Computed values

Within DFT (r2SCAN), Ta at the (112̄1)[11̄00] symmetric tilt grain boundary of hcp Ru (substituting for Ru 0.7 Å from the boundary plane, one solute atom per 0.84 nm²) (remark: this method missed its lab check) is found to have a segregation energy from a substitutional site in bulk Ru (negative if bound) of -0.31 eV.